Simulation summary

[DFT-HSE06] C₁₁H₇ClN₄O in P1̄, #2: computed least direct gap = 3.34 eV, computed band gap with spin-orbit coupling = 3.30 eV
[DFT-HSE06] Sr2CuZn2P3 in P63/mmc: computed least direct gap = 1.07 eV, computed band gap with spin-orbit coupling = 0.80 eV
[DFT-HSE06] Ca₂TeI₂ in R3̄m, #166: computed least direct gap = 4.20 eV, computed band gap with spin-orbit coupling = 3.12 eV, computed least direct gap with spin-orbit coupling = 4.07 eV
[DFT-HSE06] YbCaCs₂As₂ in P4̄m2, #115: computed least direct gap = 1.64 eV, computed band gap with spin-orbit coupling = 1.04 eV, computed least direct gap with spin-orbit coupling = 1.07 eV
[DFT-HSE06] CeBaRb₂S₄ in Imma, #74: computed least direct gap = 1.99 eV, computed band gap with spin-orbit coupling = 1.87 eV, computed least direct gap with spin-orbit coupling = 1.88 eV
[DFT-HSE06] MoPr₆O₁₂ in R3̄, #148 (remark: 4f levels left out): computed least direct gap = 3.56 eV
[DFT-HSE06] C₁₆H₁₆CuO₄ in P1̄, #2: computed least direct gap = 3.44 eV
[r²SCAN+U+rVV10] Ti₂BrCl₃ in Pmn2₁, #31: computed least direct gap = 2.24 eV